NbNiSn intermetallic in F-43m, no. 216 by DFT-HSE06 => mean density of states in a window of roughly ±0.2 eV centred on E_F 0.736 states/eV per atom, mean Fermi speed 3.551 10⁵ m/s, isotropic shear modulus μ (Hill approximation) 72.86 GPa, aggregate Young's modulus Y (VRH) 189.8 GPa, elastic tensor component C11 259.8 GPa, elastic tensor component C12 110.2 GPa
Ba4BiAsO8 in Cmmm, no. 65, under uniaxial strain of +0.75% in the [100] direction by DFT-PBEsol => volume per atom 16 Å³/atom
ordered Al0.5In0.5GaNAs in Pm, no. 6, (001) biaxial strain, ε = +1.5% by PBEsol+D3(BJ) => mean density of states in a window of roughly ±0.2 eV centred on E_F 0.025 states/eV per atom
indium selenide In4Se3 in R-3m, no. 166 by vdW-DF3-opt1 => volume per atom 26 Å³/atom
LaNiAl3 intermetallic in I-4m2, no. 119 by rMS-RPBEl => volume per atom 20 Å³/atom
B5N2PAs2 in R3m by PET-OMAD-S (machine-learned potential) => volume per atom 10 Å³/atom
Ru7Ir intermetallic in P-6m2, no. 187 by HSEsol+SOC => mean density of states in a window of roughly ±0.2 eV centred on E_F 0.601 states/eV per atom
dysprosium scandium indium oxide Dy2ScInO in P4/mmm, no. 123 by HSEsol => computed band-gap energy 0.0 eV
LaTaAs2 in R-3m by DFT-PBEsol => volume per atom 22 Å³/atom
Ag2BaGeCl6 in R3 by DFT-PBEsol => lowest zone-centre optic mode frequency (negative when imaginary) 39.68 cm^-1, ε_∞ (isotropic average) 4.160, direction-averaged n(0) 2.040, birefringence Δn (n_e − n_o) -0.032
KBaSb in F-43m by DFT-PBEsol => computed band-gap energy 1.2 eV
ordered Cs0.5Na0.5MgSb in P4mm, no. 99 by DFT-PBEsol => formation energy from the elements -0.5 eV per atom